DFT results

- Lu2GaAlO6 (P21/c): HSE net magnetic moment 0.00 μB/atom
- tetragonal BaLuHO₂ (P4/mmm): r²SCAN net magnetic moment 0.00 μB/atom
- Na4Si3B3O12I (P-43n): r2SCAN+rVV10 net magnetic moment 0.00 μB/atom
- tetragonal iridium monosulfide (IrS) (P4₂/mmc): r2SCAN+rVV10 net magnetic moment 0.00 μB/atom
- cubic IrSi₂ (Fm-3m): r²SCAN net magnetic moment 0.00 μB/atom
- hexagonal PaCo₂Zn (P6₃/mmc): r²SCAN net magnetic moment 0.00 μB/atom
- orthorhombic RuPdGa₂ (Pmma): r²SCAN net magnetic moment 0.00 μB/atom
- aluminum orthophosphate-31 (R-3): r²SCAN net magnetic moment 0.00 μB/atom
- orthorhombic Mn₂Co₃Ge (Cmmm): r²SCAN net magnetic moment 1.56 μB/atom
- Ra2Ba2O(O2)3 (P4/nmm): r2SCAN+rVV10 net magnetic moment 0.00 μB/atom
- hexagonal Co₃PdPt₂ (P6₃/mcm): r²SCAN net magnetic moment 1.16 μB/atom
- cubic CoAl₃O₆ (Ia-3): r²SCAN net magnetic moment 0.00 μB/atom
- orthorhombic Rh₆ZnAl₅ (Immm): r²SCAN net magnetic moment 0.00 μB/atom
- monoclinic Ba₂LuBO₂N₂ (C2/m): r²SCAN net magnetic moment 0.00 μB/atom
- orthorhombic copper germanate (Pmma): r2SCAN+U+rVV10 net magnetic moment 0.00 μB/atom
- cubic titania (TiO₂) (Pm-3m): r2SCAN+rVV10 net magnetic moment 0.00 μB/atom
- orthorhombic TlBa₂TaNb₂O₁₀ (Cmcm): r²SCAN net magnetic moment 0.00 μB/atom
- monoclinic Sn₃S₄ (P2₁/c): HSE06+D3 net magnetic moment 0.00 μB/atom
- BaSc15Te16 (P-3m1): r2SCAN+rVV10 net magnetic moment 0.00 μB/atom
- orthorhombic W₃Ni₂Ir₃ (Amm2): r²SCAN net magnetic moment 0.00 μB/atom
- triclinic La₅Sc₃Ti₃O₁₈ (P-1): r²SCAN net magnetic moment 0.00 μB/atom
- monoclinic Mg₃Zn₅Pt₄O₁₆ (P2): HSE net magnetic moment 0.00 μB/atom
- Cu2CdSnTe3S (Cm): r2SCAN+rVV10 net magnetic moment 0.00 μB/atom
- rhombohedral BaReF₆ (R-3m): r²SCAN (remark: the magnetic order is undecided) net magnetic moment 0.38 μB/atom
- trigonal Ti₃Cd₂B₄ (P-3m1): r2SCAN+rVV10 net magnetic moment 0.00 μB/atom
- tetragonal actinium oxyiodide (AcOI) (P4/nmm): r2SCAN+rVV10 net magnetic moment 0.00 μB/atom
- rhombohedral Sn₅Te₆ (R-3m): r²SCAN net magnetic moment 0.00 μB/atom
- tetragonal CaMg₄Se₅ (I4/m): r2SCAN+rVV10 net magnetic moment 0.00 μB/atom
- MgScInSe4 (Imma): r2SCAN+rVV10 net magnetic moment 0.00 μB/atom
- tetragonal BeB₁₂H₁₂ (P4₂/m): r²SCAN net magnetic moment 0.00 μB/atom
- In4GaAs5 (R3m): r2SCAN+rVV10 net magnetic moment 0.00 μB/atom
- monoclinic Bi₂₃MoAs₈Te₂₄ (Cm): r2SCAN+rVV10 net magnetic moment 0.05 μB/atom